Q: What does r2SCAN meta-GGA give for the (100) surface of Nb3B4 (Immm) (6.3 Å film)?
A: The density of states within about 0.2 eV of the Fermi level is 0.374 states/eV per atom.

Task: estimate the PBEsol+DMFT result for a neutral Sb vacancy in Hf6VSb2 (P31m) (27-atom cell).
Answer: largest lasting moment of a d shell in the paramagnet 0.208 μB and largest instantaneous moment of a d shell 1.886 μB